Computed values

When orthorhombic Ge9Si7 in Pmm2 is calculated with HSE06, the calculated widest gap near the Fermi level is 0.943 eV and the calculated gap between filled and empty levels is 0.943 eV.

We ran r²SCAN on a (110) slab of orthorhombic titanium molybdenum germanide TiMoGe4 in F222 (slab thickness = 8.5 Å) (remark: doubtful: the gap is so narrow that the bands may be crossed or inverted) and found that its calculated band gap is 0.07 eV.

We ran PBEsol on an Al-for-Zn substitution (4-fold site) in orthorhombic intermetallic Sr2Au4Zn3Ga in C222 (1 of 9 replaced) and found that its density of states within about 0.4 eV of the Fermi level is 0.433 states/eV per atom.

When a (001) slab of orthorhombic scandium bismuth telluride Sc3BiTe2 in Immm (slab thickness = 6.2 Å) is calculated with vdW-DF3-opt2, the calculated band gap is 0.00 eV.

When a (10-11) slab of rhombohedral intermetallic RuRh4 in R-3m (slab thickness = 9.2 Å) is calculated with PBEsol, the work function is 4.92 eV.

We ran PBEsol on a P-for-S substitution in a sheet of niobium sulfide NbS2 (1 of 24 replaced) (remark: doubtful: the cells may differ in a second way, such as a distortion that only some of them made, so their differences needn't come from the stated change) and found that its substitution energy is 1.59 eV.

We ran MACE-MPA-0 (machine-learned potential) on orthorhombic TaRb2CsS2Se2 in Fmm2 and found that its formation energy is -1.22 eV per atom.

We ran r²SCAN on the (110) surface of Co5GeSi4 in P4/m (18.1 Å film) and found that its surface energy is 0.65 J/m².